At the r2SCAN+U+rVV10 level, CsAgV2Cl8 [P-3] shows a ⟨q_Bader⟩(Cs) of 0.88 e, a ⟨q_Bader⟩(Ag) of 0.66 e, a ⟨q_Bader⟩(V) of 1.73 e and a ⟨q_Bader⟩(Cl) of -0.63 e.
At the r2SCAN level, SrSeO3 [Pnma] shows a number of 4p electrons per selenium atom in filled states of 2.1, a VBM-referenced center of mass of the occupied Se 4p partial DOS of -4.69 eV, a number of 2p electrons per oxygen atom in filled states of 5.0 and a VBM-referenced center of mass of the occupied O 2p partial DOS of -2.32 eV.
According to r2SCAN, CoNi4Al5 [P4/mmm] has a number of 3d electrons per cobalt atom in filled states of 8.1, a DOS-weighted average of E − E_F over occupied Co 3d states of -1.93 eV, a number of 3d electrons per nickel atom in filled states of 9.0, a DOS-weighted average of E − E_F over occupied Ni 3d states of -2.42 eV, a number of 3p electrons per aluminum atom in filled states of 2.4 and a DOS-weighted average of E − E_F over occupied Al 3p states of -4.53 eV.
At the r2SCAN+rVV10 shifted to the HSE06 gap level, C11H11ClN2O2S [P-1] shows a refractive index at 589 nm for light polarized at 46° to a of 1.61, a refractive index n at 47° from [010] (λ = 589 nm) of 1.93 and an index of refraction at 589 nm for light polarized 42° from the c-axis of 2.07.
According to r2SCAN+U, Cs3Sr2PuO6 [C2/m] has an energy above the convex hull of 0.0 meV atom⁻¹ and a ρ_calc of 6.29 g/cm^3.
According to r2SCAN + spin-orbit coupling, RaSrMgP2 [Cmc21] has a valence-band spin splitting of 16 meV, an α (VB spin splitting) of 0.32 eV Å and a CB spin splitting of 0.00 meV.
According to r2SCAN, ScMg2Zr [P4/mmm] has an intraband plasma frequency of 3.23 eV, an rms band velocity at the Fermi level of 3.24 ×10⁵ m/s, an electrical resistivity times electron MFP of 16.9 ×10⁻¹⁶ Ω m² and a transport spin polarization P_t of -7 %.
At the r2SCAN level, La2PtGa8 [P4/mmm] shows a reflectivity (450 nm) of 68 %, a reflectivity (550 nm) of 68 %, a reflectivity (633 nm) of 64 % and a reflectivity (650 nm) of 63 %.
According to r2SCAN, Ti2IrIn [P4/mmm] has a magnetic moment of 0.00 μB per atom.
According to r2SCAN, Fe2TiAl [P4/mmm] has a number of 3d electrons per iron atom in filled states of 6.9, a DOS-weighted average of E − E_F over occupied Fe 3d states of -2.40 eV, a number of 3d electrons per titanium atom in filled states of 2.9, a DOS-weighted average of E − E_F over occupied Ti 3d states of -2.03 eV, a number of 3p electrons per aluminum atom in filled states of 2.5 and a DOS-weighted average of E − E_F over occupied Al 3p states of -3.70 eV.
At the r2SCAN level, Ta3SiC2 [P63/mmc] shows a D(E_F) of 0.47 per eV per atom.
According to r2SCAN, NbMn2Pt [P4/mmm] has a number of 4d electrons per niobium atom in filled states of 4.4, a DOS-weighted average of E − E_F over occupied Nb 4d states of -2.55 eV, a number of 3d electrons per manganese atom in filled states of 5.6, a DOS-weighted average of E − E_F over occupied Mn 3d states of -2.72 eV, a number of 5d electrons per platinum atom in filled states of 9.0 and a DOS-weighted average of E − E_F over occupied Pt 5d states of -3.91 eV.